Simulation summary

When near-surface F out-diffusion in Rh(110) (fluorine at 1.6 atoms per nm², moving from its lowest energy minimum at depths of 2.15 to 4.3 Å to its lowest at depths up to 2.15 Å) is calculated with rev-vdW-DF2 + harmonic transition-state theory (remark: not checked against measurements), the decadic logarithm of the 200 °C rate coefficient in s⁻¹ is 13.0, the decadic logarithm of the 300 °C rate coefficient in s⁻¹ is 13.0 and the decadic logarithm of the 400 °C rate coefficient in s⁻¹ is 13.1.
We ran rev-vdW-DF2 + harmonic transition-state theory on inward diffusion of Si at the Cu(100) surface (1.7 Si atoms/nm², from its most stable site on the surface to that 2.15 to 4.3 Å deep) (remark: not checked against measurements; a whole plane shifted sideways, so it may depend on the slab's size; the saddle leads to a state with a displaced host atom) and found that its decadic logarithm of the 200 °C rate coefficient in s⁻¹ is -14.3, its decadic logarithm of the 300 °C rate coefficient in s⁻¹ is -9.6 and its decadic logarithm of the 400 °C rate coefficient in s⁻¹ is -6.3.